Computed values

An ordered monolayer of the thiol C12H26S (R-SH → RS* + ½ H2, R = dodecyl) on bare Re(0001) (3.81 molecules per nm², 1 per cell) was studied in BEEF-vdW on rev-vdW-DF2 geometries (remark: this kind of calculation missed its lab check; such changes were mostly too negative), where its Φ_coated − Φ_uncoated equals -1.60 eV. An ordered monolayer of the carboxylic acid C7H6O2 (R-COOH → RCOO* + H*, R = phenyl, H* on a surface anion) on clean rutile GeO2(110) (1-molecule cell, 2.8 molecules/nm²) was studied in r2SCAN+rVV10 on rev-vdW-DF2 geometries (remark: this kind of calculation missed its lab check; sensitive to the slab's thickness; such changes were mostly too negative), where its change in work function after coating, taken as the vacuum-level step with band bending neglected equals -3.14 eV. An ordered monolayer of the carboxylic acid C12H22O2 (R-COOH → RCOO* + H*, R = undec-10-enyl, H* on a surface anion) on pristine AlN(10-10) (1-molecule cell, 3.24 molecules/nm²) was studied in optB88-vdW on rev-vdW-DF2 geometries (remark: this kind of calculation missed its lab check; such changes were mostly too negative), where its change in work function after coating, taken as the vacuum-level step with band bending neglected equals -1.27 eV. An ordered monolayer of the aminosilane C15H36N2Si (O-H* + R-SiMe2(NMe2) → O-SiMe2R* + HNMe2, R = 11-aminoundecyl) on hydroxylated α-quartz SiO2(0001) (9.7 geminal silanols/nm²) (2-molecule cell, 1.95 molecules/nm²) was studied in optB88-vdW on rev-vdW-DF2 geometries (remark: this kind of calculation missed its lab check; such changes were mostly too negative), where its change in work function after coating, taken as the vacuum-level step with band bending neglected equals -0.86 eV. An ordered monolayer of the carboxylic acid C8H8O2 (R-COOH → RCOO* + H*, R = benzyl, H* on a surface anion) on bare Cu2O(111) (4.84 molecules per nm², 3 per cell) was studied in r2SCAN+rVV10 on rev-vdW-DF2 geometries (remark: this kind of calculation missed its lab check; such changes were mostly too negative; a non-stoichiometric surface may be more stable; not every molecule is bonded to the surface; protons moved, so the layer isn't quite the equation's product; includes a rearrangement of the surface), where its change in work function after coating, taken as the vacuum-level step with band bending neglected equals -1.27 eV. An ordered monolayer of the alkene C8H8 (Si-H* + R-CH=CH2 → Si-CH2CH2R*, R = phenyl) on H/Si(110) (1 ML, on-top sites) (2-molecule cell, 3.19 molecules/nm²) was studied in rev-vdW-DF2 (remark: this kind of calculation missed its lab check; such changes were mostly too negative), where its change in work function after coating, taken as the vacuum-level step with band bending neglected equals -0.27 eV. Within BEEF-vdW on rev-vdW-DF2 geometries, an ordered monolayer of the thiol C6H6S (R-SH → RS* + ½ H2, R = phenyl) on pristine Ir(111) (2-molecule cell, 5.24 molecules/nm²) (remark: this kind of calculation missed its lab check; such changes were mostly too negative) is found to have a Φ_coated − Φ_uncoated of -2.44 eV. Within rev-vdW-DF2, an ordered monolayer of the phosphonic acid C11H23O3P (R-PO(OH)2 → RPO3H* + ½ H2, R = undec-10-enyl) on pristine Cu(100) (1-molecule cell, 3.94 molecules/nm²) (remark: this kind of calculation missed its lab check; such changes were mostly too negative) is found to have a Φ_coated − Φ_uncoated of -1.10 eV. An ordered monolayer of the alcohol C4H10O (R-OH → RO* + ½ H2, R = butyl) on pristine Mo(110) (1-molecule cell, 4.77 molecules/nm²) was studied in r2SCAN+rVV10 on rev-vdW-DF2 geometries (remark: this kind of calculation missed its lab check; such changes were mostly too negative), where its Φ_coated − Φ_uncoated equals -2.19 eV. An ordered monolayer of the phosphonic acid C6H7O3P (R-PO(OH)2 → RPO3H* + ½ H2, R = phenyl) on bare β-Mo2N-type tetragonal W2N(001) (2-molecule cell, 3.64 molecules/nm²) was studied in optB88-vdW on rev-vdW-DF2 geometries (remark: this kind of calculation missed its lab check; such changes were mostly too negative; noisy by about 0.05 eV), where its Φ_coated − Φ_uncoated equals -1.64 eV. An ordered monolayer of the amine C10H6F17N (R-NH2 → RNH2*, R = 1H,1H,2H,2H-perfluorodecyl) on bare Co(0001) (3.81 molecules per nm², 2 per cell) was studied in BEEF-vdW on rev-vdW-DF2 geometries (remark: this kind of calculation missed its lab check; such changes were mostly too negative), where its Φ_coated − Φ_uncoated equals -1.44 eV. An ordered monolayer of the alcohol C10H5F17O (R-OH → RO* + H*, R = 1H,1H,2H,2H-perfluorodecyl, H* on a surface anion) on bare rutile TiO2(110) (2.09 molecules per nm², 2 per cell) was studied in BEEF-vdW on rev-vdW-DF2 geometries (remark: this kind of calculation missed its lab check; sensitive to the slab's thickness; such changes were mostly too negative), where its change in work function after coating, taken as the vacuum-level step with band bending neglected equals -0.67 eV. An ordered monolayer of the carboxylic acid C13H26O2 (R-COOH → RCOO* + ½ H2, R = dodecyl) on pristine NiAl(110) (2-molecule cell, 3.46 molecules/nm²) was studied in BEEF-vdW on rev-vdW-DF2 geometries (remark: this kind of calculation missed its lab check; such changes were mostly too negative), where its Φ_coated − Φ_uncoated equals -1.50 eV. Within rev-vdW-DF2, an ordered monolayer of the phosphonic acid C11H25O4P (R-PO(OH)2 → RPO3H* + ½ H2, R = 11-hydroxyundecyl) on pristine Rh(111) (1-molecule cell, 3.22 molecules/nm²) (remark: this kind of calculation missed its lab check; such changes were mostly too negative) is found to have a Φ_coated − Φ_uncoated of -0.96 eV. An ordered monolayer of the alkyne C12H5F17 (R-C≡CH → RCC* + ½ H2, R = 1H,1H,2H,2H-perfluorodecyl) on bare Ag(111) (2.32 molecules per nm², 1 per cell) was studied in optB88-vdW on rev-vdW-DF2 geometries (remark: this kind of calculation missed its lab check; such changes were mostly too negative; noisy by about 0.05 eV), where its Φ_coated − Φ_uncoated equals 0.05 eV. Within r2SCAN+rVV10 on rev-vdW-DF2 geometries, an ordered monolayer of the carboxylic acid C13H26O2 (R-COOH → RCOO* + ½ H2, R = dodecyl) on pristine ZrN(100) (2-molecule cell, 3.82 molecules/nm²) (remark: this kind of calculation missed its lab check; such changes were mostly too negative) is found to have a Φ_coated − Φ_uncoated of 0.24 eV.